DFT results

crystal  system  theory  remark  thermodynamic charge-state transition energy (0/-1) measured from the valence band top of amorphous InGaZnO₄ [eV]
V_O–N complex near the a-Al₂O₃/a-InGaZnO₄ interface  0.6 Å into the amorphous Al2O3 from interface 1  HSE06  one site in one model; a metastable level; the glass itself may hold the carrier; this method missed its lab check  1.63